Q: What does DFT (r2SCAN) give for a S-on-O substitution paired with a C-on-O substitution (S(O)–C(O)) in baddeleyite-type HfO2 (remark: the host may rearrange around C_O–S_O(+8); C_O–S_O(+8) may not be converged; a level of C_O–S_O may be missing)?
A: The metastable (8+/7+) CTL above the VBM is 0.32 eV.

Task: estimate the hybrid DFT (HSE06) result for a N-on-O substitution paired with a C-on-O substitution (N(O)–C(O)) in monoclinic ZrO2 (remark: C_O–N_O(+7) may not be converged; a level of C_O–N_O may be missing).
Answer: metastable (7+/6+) CTL above the VBM 1.30 eV and metastable (7+/6+) CTL below the CBM 3.90 eV